Simulation summary

Task: estimate the optB88-vdW result for a two-dimensional crystal of CuAlTe<sub>2</sub>.
Answer: conduction band minimum below the vacuum level 3.62 eV

Q: What does HSE06 give for a two-dimensional crystal of GeSb<sub>2</sub>Te<sub>4</sub>?
A: The conduction band minimum below the vacuum level is 3.99 eV.

Task: estimate the HSE06 result for a two-dimensional crystal of W<sub>3</sub>S<sub>4</sub>Se<sub>2</sub> (+1.5% biaxial strain in its plane) (remark: doubtful).
Answer: conduction band minimum below the vacuum level 3.52 eV

Q: What does PBEsol give for a two-dimensional crystal of BiSBr?
A: The conduction band minimum below the vacuum level is 5.06 eV.

Q: What does BLYP+D3 give for a sheet of Al6TeSe3S2 (remark: doubtful)?
A: The conduction band minimum below the vacuum level is 3.35 eV.

Q: What does RPBE give for a two-dimensional crystal of SnSe<sub>2</sub>?
A: The conduction band minimum below the vacuum level is 4.90 eV.

Task: estimate the revPBE result for a two-dimensional crystal of MoSe<sub>2</sub> (+1% biaxial strain in its plane).
Answer: conduction band minimum below the vacuum level 3.98 eV

Q: What does PBE give for a two-dimensional crystal of WS<sub>2</sub>?
A: The conduction band minimum below the vacuum level is 3.87 eV.